Formula, Symmetry, Case, Theory, Remark, Result
Ir(CH2CHCH2)3/(CH3)3CNH2 thermal ALD process for Ir on Ir(111), -, "doses: 10 Pa for 2 s then 100 Pa for 10 s, with 5 s purges", a mean-field microkinetic model on r2SCAN+rVV10//rev-vdW-DF2 (worse than guessing on published processes), "this model missed its lab check; the precursor already loosens a ligand as it lands; the model has no sink for the precursor's carbon, so any that stays limits growth; unlimited, CVD-like growth from an endless supply of gas, with solid C favoured", net Ir growth per cycle (400 °C) 0.21 atoms/nm²
"freestanding (011)-oriented ZrO2 thin film 12 cation layers thick, cut from the ferroelectric orthorhombic Pca2_1 phase", -, "bulk P ∥ c, clean slab", r2SCAN+rVV10, not checked against measurements; it may have no barrier to the lower form; only metastable, mean cation Bader charge in cation layer 1 (counted from the polarization's positive face) 2.59 e; mean cation Bader charge in cation layer 2 (counted from the polarization's positive face) 2.65 e; mean cation Bader charge in cation layer 3 (counted from the polarization's positive face) 2.66 e; mean cation Bader charge in cation layer 4 (counted from the polarization's positive face) 2.69 e; mean cation Bader charge in cation layer 5 (counted from the polarization's positive face) 2.68 e; mean cation Bader charge in cation layer 6 (counted from the polarization's positive face) 2.68 e
Ga-Zn-O in the amorphous phase (Ga:Zn at. ratio 5:1), -, "O atom (bonded to 1 Ga and 2 Zn; 2.89 Å from the defect) at an O vacancy holding two H (charge 0; as two H on metals; the missing O was bonded to 3 Ga; nearest metals Ga at 1.7 Å, Ga at 1.9 Å, Ga at 2.0 Å, Ga at 3.2 Å and Zn at 3.2 Å)", r²SCAN, not checked against measurements; a learned potential made the glass; includes a lasting rearrangement of the glass; with the core hole its sign may differ, initial-state O 1s binding-energy shift (relative to its element's mean in the defect-free film) -0.57 eV; initial-state O 1s binding-energy shift (relative to the same atom without the defect) -0.14 eV
Si impurity at the Ru(0001)/Ti(0001) CSL interface, -, "Ru-site substitution (most open site), one solute atom every 1.01 nm², 16:13 lattice match of surface cells, rotated 13.9°, Ti under 2.2% and 2.2% strain", r²SCAN, "not checked against measurements; an idealized interface, with no sites tried inside the Ti; a lower structure may exist", segregation energy from a substitutional site in bulk Ru (negative if bound) -0.66 eV
Mo(C6H6)2* → Mo(C6H6)* + C6H6* on Mo(110) precovered with 11.4 O atoms/nm², -, slab cell with a surface area of 1.75 nm², rev-vdW-DF2, "this method missed its lab check on clean surfaces' barriers; the layer has a lower arrangement that the search missed; the path may rise further; only an estimate, as no saddle converged", energy of the transition state relative to the gas-phase reactant -1.17 eV
gaseous Co(vtms)(CO)(NO), -, name: carbonyl(nitrosyl)(vinyltrimethylsilane)cobalt, ωB97M-V without VV10//ωB97X-D3(BJ), spin-contaminated, dipole moment 2.33 D
Rh, "Fm-3m, No. 225", "(111) cleavage with Ca replacing Rh atoms at the fracture plane, 1 Ca per 4 primitive in-plane unit cells (planar density 4.0 × 10¹⁴ cm⁻²), electrically neutral cell, cleaved between layers initially 2.19 Å apart, Ca on the relaxed fracture surface", r²SCAN, r2SCAN probably overstates the clean faces' magnetism, Bader charge of Ca 1.34 e; shortest Ca-Rh distance 2.894 Å; height of Ca above the outermost host atom 1.07 Å
Sc(MeCp)3 adsorbed on α-cristobalite SiO2(101) with 4.9 single silanols per nm², -, "coverage 0.61 per nm², intact", r2SCAN+rVV10, "partly dissociated, with a bond stretched by over 18%", vacuum level shift on adsorption -0.10 eV
wurtzite GaN, P63mc, "Pt on Ga's site, charge -1, spin 1, about C3v symmetry, nucleus: Pt with 4 N at 2.09 to 2.18 Å, part of the defect and with the most spin", HSE06, -, net spin on the atom (in its Voronoi cell) 1.170 electrons; net s spin on the atom (in its PAW sphere) 0.005 electrons; net p spin on the atom (in its PAW sphere) 0.027 electrons; net d spin on the atom (in its PAW sphere) 0.969 electrons
amorphous In-Ga-Zn-O (In:Ga:Zn = 5:1:3), -, "In atom (bonded to 6 O; 3.92 Å from the defect) at interstitial H (charge +1; as a hydroxyl; nearest metals In at 2.5 Å, Ga at 2.5 Å, Zn at 2.9 Å, In at 2.9 Å and In at 3.1 Å)", LAK on r2SCAN geometries, "such values missed their lab check, which had only other elements; a learned potential made the glass; includes a lasting rearrangement of the glass", quadrupole coupling C_Q of ¹¹⁵In -350 MHz
β-Ga2O3, C2/m, "interstitial Ni, charge +2, 2 unpaired electrons, no free-carrier scattering, 1e20 defects/cm³", PBEsol (partly with r2SCAN force constants) + T-matrix and Boltzmann transport, the same calculation in r2SCAN missed its lab check on dopants that give free carriers; the defect's scattering is probably a little low; leaves out scattering by the defect's spin or reorientation; the longest shear waves are probably too slow, mean phonon-defect scattering rate from the force-constant change alone (1 THz) 0.91 ns⁻¹
amorphous Si3N4 with surface concentrations [F] = 4.3 nm⁻² and [NH] = 4.3 nm⁻², -, "etch step (*N)3SiF + CH3F(g) → (*N)2SiF2 + *N(CH3) (CH3F breaking the Si-N back bond), at the silicon atom that originally has one 1.58 Å Si-F bond and 1.73, 1.77 and 1.80 Å Si-N bonds, losing the 1.80 Å bond, 1.16 nm² per cell", r2SCAN+rVV10, "this method missed its lab check on barriers; a lower path may exist; a structure isn't fully relaxed; its edge-sharing tetrahedra may be unusually reactive; one patch of a glass that a learned potential made; one site of one small amorphous model; the surface is metastable, as it has a lower form", activation barrier (from the adsorbed state) 2.25 eV; transition-state energy (relative to the separated reactants) 1.85 eV; reverse barrier 3.05 eV; overall barrier (largest rise from any state to a later one) 2.25 eV